According to DFT (PBEsol), CdAl8 in I4/mmm has an atomic volume of 16.9 Å3/atom.